Simulation summary

## LiBa2Pd4Bi3 (P-4m2)
r2SCAN+rVV10 results
quadrupole coupling size (Ba): 16.9 MHz
highest NQR line (Ba): 9.54 MHz

## YPdZnGe2 (I-4m2)
r²SCAN results
quadrupole coupling size (Ge): 27.7 MHz
highest NQR line (Ge): 4.59 MHz

## RbAgThCl6 (P-31c)
r2SCAN+rVV10 results
quadrupole coupling size (Cl): 6.77 MHz
highest NQR line (Cl): 3.39 MHz

## LiAcSbH (P3m1)
r²SCAN results
quadrupole coupling size (H): 0.0057 MHz
highest NQR line (H): 0.0043 MHz

## ScPt7Ge2 (I4/mmm)
r²SCAN results
quadrupole coupling size (Ge): 2.88 MHz
highest NQR line (Ge): 0.480 MHz

## NaMgGaF6 (P-31c)
r²SCAN results
quadrupole coupling size (Mg): 3.30 MHz
highest NQR line (Mg): 0.990 MHz
field gradient Vzz (Ga): 1.61 ×10²¹ V/m²
field gradient's asymmetry (Ga): 0.00
quadrupole coupling size (Ga): 6.67 MHz
highest NQR line (Ga): 3.33 MHz

## BiCuPtSe3 (P212121)
r²SCAN results
quadrupole coupling size (Cu): 14.1 MHz
highest NQR line (Cu): 7.06 MHz

## MnCr2IrO8 (Cmmm)
r2SCAN+U results
quadrupole coupling size (Cr): 15.5 MHz
highest NQR line (Cr): 7.83 MHz